First-principles data

Co8Ir (I4/mmm) by r2SCAN => unscreened Drude plasma energy 6.49 eV, minimum unscreened plasma energy over polarizations 6.41 eV, plasmonic FOM (−Re ε/Im ε) at 633 nm 0.34, solar absorptance at zero transmittance 31 %, visible light transmission (VLT) through a 10 nm film 19 %, avg. Im ε_inter for λ from 800 to 2500 nm 39